Simulation summary

Q: What does LAK ΔSCF on r2SCAN geometries give for an In atom (with a share of the trapped electrons; neighbours O at 2.17, 2.25, 2.26, 2.26 and 2.63 Å; nearest metal Ga at 2.62 Å; 1.76 Å from the defect) at an O vacancy (charge 0; the missing O was bonded to 2 In and 1 Ga; nearest metals Ga at 1.5 Å, In at 1.8 Å, In at 2.4 Å, Zn at 3.2 Å and Zn at 3.2 Å) in amorphous InGaZnO4 (cooled at 3 K/ps) (remark: not checked against measurements; a learned potential made the glass)?
A: The In 3d core-level binding energy shift relative to the In average in the defect-free film is 0.00 eV.

Task: estimate the LAK ΔSCF on r2SCAN geometries result for an In atom (neighbours O at 2.07, 2.07, 2.12, 2.18 and 2.34 Å; nearest metal In at 3.08 Å; 3.35 Å from the defect) at interstitial H (charge +1; as a hydroxyl; nearest metals Ga at 2.3 Å, In at 2.6 Å, In at 2.8 Å, In at 3.0 Å and In at 3.0 Å) in amorphous In-Ga-O with In:Ga = 3:1 (remark: not checked against measurements; a learned potential made the glass; without the cell's charged background, about 0.2 eV higher per unit of positive charge).
Answer: In 3d core-level binding energy shift relative to the In average in the defect-free film 0.14 eV

Task: estimate the r2SCAN ΔSCF result for an In atom (neighbours O at 2.11, 2.11, 2.20, 2.21, 2.27 and 2.38 Å; nearest metal In at 3.30 Å; 2.59 Å from the defect) at interstitial H (charge +1; as a hydroxyl; nearest metals In at 2.3 Å, In at 2.6 Å, Zn at 2.6 Å, In at 2.6 Å and In at 2.8 Å) in amorphous In-Ga-Zn-O (In:Ga:Zn = 4:1:1) (remark: not checked against measurements; a learned potential made the glass; without the cell's charged background, about 0.2 eV higher per unit of positive charge).
Answer: In 3d core-level binding energy shift relative to the In average in the defect-free film -0.21 eV

Task: estimate the LAK ΔSCF on r2SCAN geometries result for an In atom (neighbours O at 2.11, 2.20, 2.22, 2.22 and 2.32 Å; H at 1.94 Å; nearest metal Ga at 3.06 Å; 1.94 Å from the defect) at an O vacancy holding one H (charge +1; as H on metal; the missing O was bonded to 3 In and 1 Ga; nearest metals In at 2.1 Å, Ga at 2.1 Å, In at 2.4 Å, In at 2.6 Å and In at 3.3 Å) in amorphous In-Ga-O with In:Ga = 2:1 (remark: not checked against measurements; a learned potential made the glass; without the cell's charged background, about 0.2 eV higher per unit of positive charge).
Answer: In 3d core-level binding energy shift relative to the In average in the defect-free film 0.46 eV

Task: estimate the HSE06 ΔSCF on r2SCAN geometries result for a metal with a share of the trapped electrons at an O vacancy (charge 0) in amorphous In-Ga-Zn-O (In:Ga:Zn = 5:1:3) (remark: not checked against measurements; a learned potential made the glass; some sites may ionize in a larger cell; some sites aren't minima in HSE06).
Answer: average In 3d chemical shift for indium bonded to 5 O (6 sites, relative to the mean indium binding energy in the defect-free film) -0.48 eV

Q: What does LAK ΔSCF on r2SCAN geometries give for an In atom (with a share of the trapped electrons; neighbours O at 2.16, 2.23, 2.33 and 2.64 Å; nearest metal In at 3.03 Å; 3.27 Å from the defect) at an O vacancy holding one H (charge -1; as H on metal; the missing O was bonded to 2 In and 1 Ga; nearest metals Ga at 2.0 Å, In at 2.7 Å, In at 3.0 Å, In at 3.1 Å and In at 3.4 Å) in amorphous In-Ga-Zn oxide (In:Ga:Zn = 10:1:1) (remark: not checked against measurements; a learned potential made the glass; it may ionize in a larger cell; metals trap two of the electrons, and in HSE06 such forms are almost never as stable as charge +1; includes a lasting rearrangement of the glass; without the cell's charged background, about 0.2 eV higher per unit of positive charge)?
A: The In 3d core-level binding energy shift relative to the In average in the defect-free film is -0.50 eV.

Q: What does LAK ΔSCF on r2SCAN geometries give for an In atom (neighbours O at 2.03, 2.15, 2.16, 2.31 and 2.36 Å; H at 1.82 Å; nearest metal Zn at 2.98 Å; 1.82 Å from the defect) at interstitial H (charge -1; as H on metal; nearest metals In at 1.8 Å, In at 2.6 Å, In at 2.7 Å, In at 3.0 Å and In at 3.1 Å) in amorphous In-Zn oxide (In:Zn = 5:1) (remark: not checked against measurements; a learned potential made the glass; usually not the lowest form at this charge; without the cell's charged background, about 0.2 eV higher per unit of positive charge)?
A: The In 3d core-level binding energy shift relative to the In average in the defect-free film is -0.60 eV.

Task: estimate the r2SCAN ΔSCF result for an In atom (neighbours O at 2.05, 2.07, 2.11 and 2.31 Å; H at 1.88 Å; nearest metal Ga at 3.12 Å; 1.88 Å from the defect) at an O vacancy holding one H (charge +1; as H on metal; the missing O was bonded to 4 In; nearest metals In at 2.0 Å, In at 2.3 Å, In at 2.5 Å, In at 2.7 Å and In at 3.6 Å) in amorphous In-Ga-Zn-O (In:Ga:Zn = 2:1:1) (remark: not checked against measurements; a learned potential made the glass; without the cell's charged background, about 0.2 eV higher per unit of positive charge).
Answer: In 3d core-level binding energy shift relative to the In average in the defect-free film 0.13 eV

Q: What does r2SCAN ΔSCF give for an In atom (with a share of the trapped electrons; neighbours O at 2.13, 2.17 and 2.17 Å; nearest metal Ga at 2.63 Å; 3.52 Å from the defect) at interstitial H (charge -1; as a hydroxyl; nearest metals Zn at 2.6 Å, Ga at 2.6 Å, Ga at 2.7 Å, In at 3.3 Å and In at 3.3 Å) in amorphous In-Ga-Zn-O (In:Ga:Zn = 1:3:2) (remark: not checked against measurements; a learned potential made the glass; metals trap two of the electrons, and in HSE06 such forms are almost never as stable as charge +1; without the cell's charged background, about 0.2 eV higher per unit of positive charge)?
A: The In 3d core-level binding energy shift relative to the In average in the defect-free film is -0.52 eV.

Task: estimate the LAK ΔSCF on r2SCAN geometries result for an In atom (with a share of the trapped electrons; neighbours O at 2.17, 2.21 and 2.27 Å; nearest metal In at 2.89 Å; 3.73 Å from the defect) at interstitial H (charge -1; as a hydroxyl; nearest metals Zn at 2.4 Å, Zn at 2.4 Å, Ga at 2.5 Å, Zn at 2.6 Å and Ga at 2.8 Å) in amorphous In-Ga-Zn-O (In:Ga:Zn = 4:2:3) (remark: not checked against measurements; a learned potential made the glass; it may ionize in a larger cell; metals trap two of the electrons, and in HSE06 such forms are almost never as stable as charge +1; without the cell's charged background, about 0.2 eV higher per unit of positive charge).
Answer: In 3d core-level binding energy shift relative to the In average in the defect-free film -0.30 eV

Q: What does r2SCAN ΔSCF give for an In atom (with a share of the trapped electrons; neighbours O at 2.10, 2.21 and 2.23 Å; nearest metal Zn at 2.60 Å; 4.26 Å from the defect) at interstitial H (charge -1; as a hydroxyl; nearest metals Zn at 2.3 Å, Zn at 2.3 Å, Zn at 2.6 Å, Zn at 2.7 Å and Zn at 2.9 Å) in amorphous In-Zn-O with In:Zn = 1:5 (remark: not checked against measurements; a learned potential made the glass; it may ionize in a larger cell; metals trap two of the electrons, and in HSE06 such forms are almost never as stable as charge +1; without the cell's charged background, about 0.2 eV higher per unit of positive charge)?
A: The In 3d core-level binding energy shift relative to the In average in the defect-free film is -0.76 eV.

Q: What does r2SCAN ΔSCF give for a random atom in amorphous In-Ga-Zn-O (In:Ga:Zn = 1:1:2) (defect-free) (remark: not checked against measurements; a learned potential made the glass)?
A: The average In 3d binding energy shift of 12 sites with respect to the In average in the defect-free film is -0.11 eV, the lowest of 12 site-resolved indium 3d binding-energy shifts, with the indium mean in the defect-free film taken as zero is -0.61 eV, the In 3d core-level binding energy shift relative to the In average in the defect-free film (maximum over 12 sites) is 0.16 eV, the intersite spread in the chemical shift of the In 3d photoelectron binding energy (1σ, 12 sites) is 0.23 eV, the average In 3d chemical shift for indium bonded to 5 O (4 sites, relative to the mean indium binding energy in the defect-free film) is 0.00 eV and the average In 3d chemical shift for indium bonded to 6 O (8 sites, relative to the mean indium binding energy in the defect-free film) is -0.17 eV.

Task: estimate the r2SCAN ΔSCF result for an In atom (with a share of the trapped electrons; neighbours O at 2.10, 2.16 and 2.23 Å; nearest metal Zn at 2.56 Å; 3.57 Å from the defect) at interstitial H (charge -1; as a hydroxyl; nearest metals In at 2.2 Å, Zn at 2.4 Å, Zn at 2.5 Å, In at 2.5 Å and In at 2.9 Å) in amorphous In-Ga-Zn-O (In:Ga:Zn = 5:1:6) (remark: not checked against measurements; a learned potential made the glass; metals trap two of the electrons, and in HSE06 such forms are almost never as stable as charge +1; includes a lasting rearrangement of the glass; without the cell's charged background, about 0.2 eV higher per unit of positive charge).
Answer: In 3d core-level binding energy shift relative to the In average in the defect-free film -0.42 eV

Q: What does HSE06 ΔSCF on r2SCAN geometries give for the (V_As + H_i) complex in CuAu-I ordered InGaAs2 (#115) (In and Ga in alternate (001) planes (the real alloy is mostly random), charge 0, atom: In with 3 As at 2.67 to 2.78 Å and 1 In at 2.97 Å, 2.2 Å from the defect) (remark: such values missed their lab check, which had only other elements; one k-point can split like atoms by about 0.3 eV)?
A: The In 3d core-level binding energy shift from the defect-free crystal is -0.12 eV.

Task: estimate the LAK ΔSCF on r2SCAN geometries result for an In atom (with a share of the trapped electrons; neighbours O at 2.15, 2.17, 2.19 and 2.30 Å; nearest metal In at 2.91 Å; 2.95 Å from the defect) at interstitial H (charge -1; as a hydroxyl; nearest metals Zn at 2.5 Å, Ga at 2.5 Å, In at 2.8 Å, Zn at 2.8 Å and In at 3.0 Å) in amorphous In-Ga-Zn-O (In:Ga:Zn = 2:2:1) (remark: not checked against measurements; a learned potential made the glass; metals trap two of the electrons, and in HSE06 such forms are almost never as stable as charge +1; without the cell's charged background, about 0.2 eV higher per unit of positive charge).
Answer: In 3d core-level binding energy shift relative to the In average in the defect-free film -0.21 eV

Q: What does LAK ΔSCF on r2SCAN geometries give for an In atom (neighbours O at 2.05, 2.13, 2.14, 2.25, 2.36 and 2.41 Å; nearest metal Zn at 2.92 Å) in amorphous In-Zn-O with In:Zn = 1:1 (quenched sample no. 1, free of defects) (remark: not checked against measurements; a learned potential made the glass)?
A: The In 3d core-level binding energy shift relative to the In average in the defect-free film is -0.18 eV.